## bare Co(0001), ordered monolayer of the alcohol C12H26O (R-OH → RO* + ½ H2, R = dodecyl), 4.76 molecules per nm², 1 per cell
rev-vdW-DF2 results
tail gauche bond count: 0 per cell
average number of bonds between adsorbate and surface, Nb: 3 per molecule
avg. bond length, adsorbate O to substrate Co: 1.99 Å